DFT results

Hf(N(CH3)2)N adsorbed on Hf/N-terminated HfN(100) was studied in optB88-vdW//rev-vdW-DF2 (remark: the same calculation in rev-vdW-DF2 missed its lab check; the program warned about an electronic state), where its ΔE_form (ref. Hf(s), CH4(g), NH3(g), H2(g)) equals 0.00 eV.
The reaction [C10H22Si]H* + RuO4 → [C10H22Si]ORuO2(OH)* at a full inhibitor layer of (dimethylamino)dimethyl(octyl)silane (bound by SiMe2(nOct)(NMe2) + H* → SiC10H23* + C2H7N; 0.7 per nm²) on model SiOCH: methylated a-SiO2, 2.8 Si-CH3 nm⁻², 1.4 OH nm⁻² (1.45 nm² periodic slab model) was studied in r2SCAN+rVV10 (remark: one patch of a glass that a learned potential made; the slab may have a lower form), where its transition-state Bader charge of the reacting C atom equals -0.80 e and its transition-state Bader charge of the reacting H atom equals 0.42 e.